## TaBa5N4F2 (#38), neutral N interstitial (N_i), pure-element reservoirs, 36-atom supercell
SOGGA results
remark: doubtful: it includes the strain energy of another functional's geometry
formation energy E_f: -2.5 eV

## MgSc2Al9 (P4/mmm), neutral Sc-on-Mg antisite, 48-atom cell, from the pure elements
HSE06 results
remark: doubtful: it includes the strain energy of another functional's geometry
formation energy E_f: -2.1 eV

## RuRh2Ga3 (P4/mmm), neutral Ru-on-Rh antisite, 24-atom cell, from the pure elements
HSE06 results
remark: doubtful: it includes the strain energy of another functional's geometry
formation energy E_f: 0.9 eV

## TaSnSe2 (P63/mmc), neutral Ta vacancy, 32-atom cell, from the pure elements
vdW-DF-cx results
remark: doubtful: it includes the strain energy of another functional's geometry
formation energy E_f: 3.5 eV

## VTlAgF6 (#216), neutral Tl-site vacancy (v_Tl), pure-element reservoirs, 36-atom supercell
optB88-vdW results
remark: doubtful: it includes the strain energy of another functional's geometry
formation energy E_f: 1.6 eV

## Sn2Co3 (#166), neutral antisite Co on the Sn sublattice (Co_Sn) (6-fold site), 30-atom host supercell, Co-rich regime
PBEsol results
formation energy E_f: 1.4 eV

## Pd3Au3Ag (P63/m), neutral Ag-on-Pd antisite, 28-atom cell, from the pure elements
PET-OMat-S (machine-learned potential) results
formation energy E_f: -0.1 eV

## Ta3HfC4 (#65), neutral antisite Ta on the Hf sublattice (Ta_Hf), pure-element reservoirs, 32-atom supercell
HSE06 results
remark: doubtful: it includes the strain energy of another functional's geometry
formation energy E_f: 0.9 eV

## ZrNbSe2Te2 (P2/m), neutral Se vacancy, 24-atom cell, from the pure elements
optB88-vdW results
remark: doubtful: it includes the strain energy of another functional's geometry
formation energy E_f: 2.4 eV

## ordered AlAs0.8Sb0.2 (#44), neutral antisite Sb on the Al sublattice (Sb_Al) (next to 4 As), pure-element reservoirs, 30-atom supercell
HSE06 results
formation energy E_f: 2.9 eV

## Ti3TaCoAl5 (P4mm), neutral Al-on-Ti antisite (site 2 of 3), 40-atom cell, from the pure elements
r2SCAN results
formation energy E_f: 0.4 eV

## ordered Rb0.8K0.2F (#71), neutral K interstitial (K_i), pure-element reservoirs, 30-atom supercell
r²SCAN+D3(BJ)-ATM results
remark: doubtful: it includes the strain energy of another functional's geometry
formation energy E_f: 3.0 eV